[r2SCAN+rVV10] clean CoSi2(111) with the surface stacking sequence Si/Co/Si, Ga atom (bonded to 3 Cl, and to Co of the surface) of intact adsorbed GaCl3, surface concentration Γ = 0.91 nm⁻² (remark: partly dissociated, with a bond stretched by over 18%; at best metastable, as a reacted form is lower): shortest Ga–Cl bond length = 2.13 Å, length of the longest gallium–chlorine bond = 2.51 Å, Ga–Co bond length to the surface = 2.30 Å, z − z(top heavy atom of the adsorbate-free surface) = 1.8 Å